Ba6 Cl3 P1 Se2 [C2/m, monoclinic]
functional: r2SCAN+rVV10
volume: 34 Å³/atom

Ca2LaAg4 [Immm]
functional: r²SCAN
volume: 26 Å³/atom

Al1 Ca2 Zn3 [P6₃/mmc, hexagonal]
functional: r²SCAN
volume: 20 Å³/atom

Cr1 Te4 Zr1 [P2/m, monoclinic]
functional: r2SCAN+rVV10
volume: 29 Å³/atom